Calculated properties

Q: What does r2SCAN meta-GGA give for HfPd₃ on a CdSe(0001) substrate?
A: The interface energy is 0.85 J/m².

Q: What does r2SCAN meta-GGA give for Au₂Pb on a 4H-SiC(0001) substrate?
A: The interface energy is 1.31 J/m².